DFT results

compound; space group; system; method; volume [Å³ per atom]
BrH₂La; R3̄m, rhombohedral; -; PBEsol+D3(BJ); 17.2
CrFe₂Si₃; Cmmm, orthorhombic; -; r2SCAN meta-GGA; 13.6
Y2OsPt3Si4; P-4m2; -2.4% biaxial strain in the (001) plane; HSE06 hybrid DFT; 16.4
BaCa₂OSb₂Sr; I4mm, tetragonal; -; DFT (PBEsol); 28.3